DFT results

| Compound | Space group | Functional | Result |
|---|---|---|---|
| Rb2CsBr3F6 | C2/m, #12 | r2SCAN | hole mass (harmonic mean over directions) 3.164 m_e; highest zone-centre vibration of the computed cell 455.7 cm⁻¹; energy of mixing from RbBrF2 and CsBrF2 in the R-3m structure 0.536 meV/atom |
| ordered Mg0.25Zn0.75Se | Pm, #6 | r2SCAN | hole mass (harmonic mean over directions) 0.402 m_e |